Task: estimate the r2SCAN result for tetragonal RbMg2Zn2As3 (P-4m2).
Answer: calculated lowest direct band-gap energy E_dir 1.474 eV

Q: What does PBEsol give for tetragonal PdCuSn4 (P4/mmm) (+1.5% uniaxial strain along [001])?
A: The density of states within about 0.2 eV of the Fermi energy is 0.352 states/eV per atom, the energy relative to the unstrained structure is 1.121 meV atom⁻¹ and the uniaxial normal stress (compression negative) is 1.069 GPa.

Q: What does rev-vdW-DF2 give for BrI (Cmcm) (started as Cmcm)?
A: The ΔEf is -0.39 eV/atom.
Experiment gives BrI (Cmc21) a formation enthalpy of -10.5 kJ/mol (298 K).

Task: estimate the rSCAN result for rhombohedral TiAlO3 (R3m).
Answer: optical absorption threshold at 10 per micron 0.811 eV, reflectance at 589 nm 14.96 %, refractive index n (λ = 589 nm) 2.260, extinction coefficient k at 589 nm 0.045, refractive index n (λ = 193 nm) 2.018 and extinction coefficient k at 193 nm 1.361